Formula	Symmetry	System	Functional	Remark	Result
C	Fd-3m	Te_C, [defect] = 1×10²⁰ cm⁻³, q = +2, ignoring scattering from mobile carriers	r²SCAN + T-matrix and Boltzmann transport	this method missed its lab check on dopants that give free carriers	κ_lat at 300 K with the defects modeled as pure mass disorder 520 W/(m K); lattice thermal conductivity κL at 300 K including only the force-constant perturbation of the defect 926 W/(m K)
Ca4Ni4Ge3	Cmcm	r2SCAN-relaxed structure, a < b < c	PBEsol + Boltzmann transport with a constant relaxation time	the same calculation in r2SCAN missed its lab check on Hall coefficients for a constant mean free path; so anisotropic that a polycrystal's value can lie far from the mean	normal Hall coefficient at 295 K (low field along a, negative for n-type conduction) -12.8 ×10⁻¹⁰ m³/C; ordinary RH (B ∥ b, B → 0, 295 K) 1.56 ×10⁻¹⁰ m³/C; ordinary weak-field Hall coefficient at 295 K with the field along the c axis (negative for electron-like carriers) 1.04 ×10⁻¹⁰ m³/C; direction-averaged ordinary low-field Hall coefficient RH at 295 K (negative for electrons) -3.40 ×10⁻¹⁰ m³/C
one adsorbed Cu atom at a B-type step (triangular microfacet) of Cu(111) with an alternating Cu–Co step edge	-	-	transition-state theory on RPBE with PBEsol's prefactor	the same calculation in r2SCAN+rVV10 missed its lab check on barriers; the added element's arrangement is assumed; the prefactor is assumed, and may be tenfold off; only a scale, as the barrier is under 3 kT	interlayer mass-transport rate per path, exchange mechanism, downward, at 400 °C 1.7e+11 s⁻¹
isolated Li⁰–Cl⁰ atom pair	-	head-on approach along the lowest potential curve found, at the stated c.m. energy	scalar-relativistic MP2	not checked against measurements	distance of closest approach r0 at E = 1 eV 1.345 Å; distance of closest approach r0 at E = 3 eV 1.282 Å; distance of closest approach r0 at E = 10 eV 1.132 Å; distance of closest approach r0 at E = 30 eV 0.894 Å; distance of closest approach r0 at E = 100 eV 0.594 Å; distance of closest approach r0 at E = 300 eV 0.4033 Å
amorphous In-Ga-Zn-O (In:Ga:Zn = 1:3:6)	-	O atom (bonded to 2 In and 2 Zn; 3.16 Å from the defect) at an O vacancy (charge 0; the missing O was bonded to 2 In, 1 Ga and 1 Zn; nearest metals Zn at 1.8 Å, In at 1.8 Å, Ga at 2.3 Å, In at 2.6 Å and Zn at 3.3 Å)	LAK on r²SCAN geometries	such values missed their lab check; a learned potential made the glass; it may ionize in a larger cell	C_Q(¹⁷O) -1.13 MHz
decomposition Si3H8* → SiH3SiHSiH3* + H* over Ni-terminated δ-Ni2Si(100), indexed with b < a < c	-	-	harmonic transition-state theory on optB88-vdW//rev-vdW-DF2	the same calculation in rev-vdW-DF2 missed its lab check on barriers; the barrier may be too low, as DFT didn't follow the whole path; it probably has a faster way to split	log10 of the reaction probability per incident gas molecule at 300 °C 0.0
a-C:H with 36 at.% H (modeled as C96H54)	-	one Kr atom, one cell's permeation bottleneck, inside a ring of 24 C, center 1.75 Å from the nearest original glass atom position, tightest contact 2.17 Å from Kr to H	r²SCAN+rVV10	not checked against measurements; the glass is a bond-switching model	ETS − E_gas for permeation (TS: highest point of the easiest path through the glass, gas: free-gas reference state) 2.22 eV; overall diffusion barrier along the optimal minimum-energy path (MEP) through the glass, referenced to the lowest-energy site 2.52 eV; ZPE-corrected minus uncorrected permeation barrier 0.02 eV
amorphous In-Zn oxide (In:Zn = 1:5)	-	78 O atoms, defect-free, quenched sample 2	r²SCAN	such values missed their lab check; a learned potential made the glass	¹⁷O C_Q magnitude averaged over all sites 2.32 MHz; site-averaged magnitude of the ¹⁷O NMR quadrupolar coupling C_Q (73 sites with 4 metal atoms in the first coordination shell) 2.31 MHz; site-averaged magnitude of the ¹⁷O NMR quadrupolar coupling C_Q (4 sites with 5 metal atoms in the first coordination shell) 1.98 MHz
α-cristobalite SiO2(101) with 4.9 Si-CH3 per nm²	-	recoil ejection of O from the surface, O sitting 2.45 Å below the top atom, 2-fold coordinated to substrate Si, one run after a 11.92 eV kick straight out along the normal, lateral cell area 1.63 nm², 0 K	r²SCAN molecular dynamics	-	O restoring force (t = 78.77 fs) 0.07 eV/Å; O restoring force (t = 102.56 fs) 0.01 eV/Å; O restoring force (t = 127.67 fs) 0.05 eV/Å; O restoring force (t = 151.67 fs) 0.04 eV/Å
gaseous NbMe2	-	name: dimethylniobium	binary-encounter-Bethe (BEB) theory on Hartree-Fock orbitals with an ωB97M-V threshold	not checked against measurements; Hartree-Fock's electronic state may differ from DFT's	peak electron-impact total ionization cross section (TICS) 12.3 Å²; position of the maximum in the electron ionisation cross-section 66 eV
near-interface Ge dangling bond with three Ge back-bonds at GeO2/Ge(001)	-	0.9 Å into the Ge from interface 1, total charge 0, reaction: Ge• + H2 → Ge-H + H	RPBE	one path at one site in one model; the end is hardly a minimum; not checked against measurements	activation energy for the reverse reaction, Ea,r 0.02 eV; ΔE_rxn 1.70 eV
bare wurtzite ZnO(10-10)	-	ordered monolayer of the thiol C18H38S (R-SH → RS* + H*, R = octadecyl, H* on a surface anion), surface density 3.98 molecules per nm², 2 in each cell	rev-vdW-DF2	-	N_gauche in the tails 0 per cell; average number of molecule–surface bonds 1.5 per molecule; mean d(S_mol–Zn_surf) 2.35 Å